formula & system & functional & remark & result \\
\hline
regular Hf atom (as a self-trapping site) near the interface of amorphous HfO2 on amorphous SiO2 & 1.7 Å into the amorphous HfO2 from interface 1, at a site bonded to 6 O & r2SCAN meta-GGA & one site in one model; the glass itself may hold the carrier; the same calculation in HSE06 missed its lab check & Fermi level above the amorphous HfO$_2$ VBM at which charge states 0 and -1 have equal formation energy 4.28 eV \\
near-interface oxygen vacancy in a-HfO$_2$/a-Al$_2$O$_3$ & 1.7 Å into the amorphous HfO2 from interface 2, at a site bonded to 1 Al + 2 Hf & HISS & one site in one model; the glass itself may hold the carrier; includes a wider rearrangement of the stack; the carrier is trapped on other atoms nearby; not converged with the cell's size; the same calculation in HSE06 missed its lab check & Fermi level above the amorphous HfO$_2$ VBM at which charge states +1 and 0 have equal formation energy 5.58 eV \\